Calculated properties

[r²SCAN] MnCu7 in #225, neutral copper vacancy, under copper-rich conditions, 24d position at fractional coordinates 0, 0.25, 0.25: formation energy = 1.13 eV